First-principles data

| formula | space group | case | method | remark | calculated band gap [eV] |
|---|---|---|---|---|---|
| elpasolite Cs2KCrF6 | - | - | LDA+U | - | 4.03 |
| HfZrAg | I4mm | - | HSE06 | - | 0.00 |
| IrRu8 | I4/mmm | - | r²SCAN | - | 0.00 |
| ordered W0.75Mo0.25O3 | I4mm | uniaxial strain ε = -1.2% along [100] | GW (G0W0 from r2SCAN) | - | 1.13 |
| Hf2V3N5 | P-6m2 | - | HSE06 | - | 0.00 |
| tetragonal caesium superoxide | - | biaxially strained by -1.2% in the (001) plane | PBEsol | - | 0.00 |
| Na2SnBrI3 | I4mm | at 3 GPa | vdW-DF-C09 | - | 0.43 |
| C14H12N2O4 | P-1 | biaxially strained by -1.6% in the (001) plane | HSE06+D3 | doubtful: the cell may not be fully relaxed | 4.22 |